crystal & space group & method & result \\
\hline
MgHg2Zn5Te8 & P3m1 & DFT (PBEsol) & elastic constant C13 28.74 GPa; elastic constant C33 83.56 GPa; elastic constant C44 15.71 GPa; Poisson's ratio (Hill average) 0.320; longitudinal speed of sound in a polycrystal 3.387 km/s; transverse speed of sound in a polycrystal 1.741 km/s \\
tetragonal CsZnTlF4 & I4mm & HSE06 hybrid DFT & elastic constant C13 15.62 GPa; elastic constant C33 33.39 GPa; elastic constant C44 3.68 GPa; Poisson's ratio (Hill average) 0.342 \\
Ti2MoSb & P4/mmm & DFT (PBEsol) & elastic constant C13 99.93 GPa; elastic constant C33 301.5 GPa; elastic constant C44 70.47 GPa; Drude plasma energy (mean over directions) 4.235 eV; Drude plasma energy (in the basal plane) 3.991 eV; Drude plasma energy (along c) 4.685 eV \\
trigonal MgZn2Se3 & P3m1 & BEEF-vdW & elastic constant C13 28.95 GPa; elastic constant C33 92.19 GPa; elastic constant C44 18.21 GPa; Poisson's ratio (Hill average) 0.308; longitudinal speed of sound in a polycrystal 4.269 km/s; transverse speed of sound in a polycrystal 2.248 km/s \\
tetragonal ZrAu2 & I4/mmm & DFT (PBEsol) & elastic constant C13 129.2 GPa; elastic constant C33 292.5 GPa; elastic constant C44 68.62 GPa; Poisson's ratio (Hill average) 0.399 \\
rhombohedral BeZn4S3Se2 & R3m & DFT (PBEsol) & elastic constant C13 43.91 GPa; elastic constant C33 149.5 GPa; elastic constant C44 29.09 GPa; Poisson's ratio (Hill average) 0.304; longitudinal speed of sound in a polycrystal 5.161 km/s; transverse speed of sound in a polycrystal 2.741 km/s \\
tetragonal ZrTiAu & I4mm & HSE06 hybrid DFT & elastic constant C13 109.2 GPa; elastic constant C33 194.0 GPa; elastic constant C44 81.56 GPa; Poisson's ratio (Hill average) 0.301; longitudinal speed of sound in a polycrystal 4.738 km/s; transverse speed of sound in a polycrystal 2.526 km/s \\
tetragonal BaCa2Zn & P4/mmm & DFT (PBEsol) & elastic constant C13 11.71 GPa; elastic constant C33 34.23 GPa; elastic constant C44 12.03 GPa; Drude plasma energy (mean over directions) 3.112 eV; Drude plasma energy (in the basal plane) 3.310 eV; Drude plasma energy (along c) 2.675 eV \\
tetragonal In2GaAl2N5 & I-4m2 & DFT (PBEsol) & elastic constant C13 139.9 GPa; elastic constant C33 224.1 GPa; elastic constant C44 113.8 GPa; Poisson's ratio (Hill average) 0.293; Vickers hardness (empirical estimate) 12.29 GPa; longitudinal speed of sound in a polycrystal 7.029 km/s \\
rhombohedral Zr2GaN & R-3m & DFT-LDA & elastic constant C13 117.5 GPa; elastic constant C33 243.8 GPa; elastic constant C44 97.49 GPa; Poisson's ratio (Hill average) 0.278; longitudinal speed of sound in a polycrystal 6.211 km/s; transverse speed of sound in a polycrystal 3.444 km/s \\
tetragonal Cd5S2Te3 & I-4m2 & DFT (PBEsol) & elastic constant C13 41.76 GPa; elastic constant C33 55.05 GPa; elastic constant C44 20.34 GPa; Poisson's ratio (Hill average) 0.359; longitudinal speed of sound in a polycrystal 3.488 km/s; transverse speed of sound in a polycrystal 1.634 km/s \\
tetragonal Fr2SbIBr4 & I4mm & DFT (PBEsol) & elastic constant C13 7.63 GPa; elastic constant C33 14.51 GPa; elastic constant C44 7.06 GPa; Poisson's ratio (Hill average) 0.264; longitudinal speed of sound in a polycrystal 1.821 km/s; transverse speed of sound in a polycrystal 1.032 km/s \\